DFT results

Crystal  Case  Method  Remark  Initial-state O 1s binding-energy shift (relative to its element's mean in the defect-free film) [eV]  Initial-state O 1s binding-energy shift (relative to the same atom without the defect) [eV]
low-density amorphous InGaZnO4 (5.53 g/cm³)  O atom (bonded to 3 In and 1 Zn; 3.16 Å from the defect) at an O vacancy holding two H (charge 0; as two H on metals; the missing O was bonded to 3 In and 1 Ga; nearest metals Ga at 1.9 Å, In at 2.3 Å, In at 2.4 Å, In at 2.8 Å and In at 3.6 Å)  r²SCAN  not checked against measurements; a learned potential made the glass; includes a lasting rearrangement of the glass; with the core hole its sign may differ  -0.41  -0.07